Computed values

crystal  symmetry  system  method  result
Pb3SnTe4  R-3m  Sb substituting for Te (next to 3 Pb and 3 Sn), 1 in 16  PET-OMat-S (machine-learned potential)  energy of substitution 0.98 eV
Ba2Pt6SiAs  R-3m  -  HSE06  calculated band-gap energy 0.00 eV